Simulation summary

Formula; Case; Theory; Remark; Result
reaction Ru(Me-amd)2(CO)2* → Ru(Me-amd)2(CO)* + CO* on Ru(0001) precovered with 10.1 H per nm²; 1.59 nm² cell, Me-amd: N,N'-dimethylacetamidinate; harmonic transition-state theory on RPBE//rev-vdW-DF2; "the search may have missed a lower arrangement of the layer; may be too fast, as any rise to the separated fragments isn't counted; the reactant is unbound in this method, so this means little"; "log10(kf/s⁻¹) at 200 °C 10.4; log10(kf/s⁻¹) at 300 °C 10.7; log10(kf/s⁻¹) at 400 °C 11.0"
reaction MoHCp(CO)* → MoH(Cp)* + CO* on Mo(110); -; harmonic transition-state theory on rev-vdW-DF2; "this method missed its lab check on barriers; only an estimate, as no saddle converged; further bonds break past the saddle"; "log10(kf/s⁻¹) at 200 °C 3.4; log10(kf/s⁻¹) at 300 °C 5.2; log10(kf/s⁻¹) at 400 °C 6.4; log10 of the reverse reaction rate per site in s⁻¹ at unit coverages and 300 °C 9.3"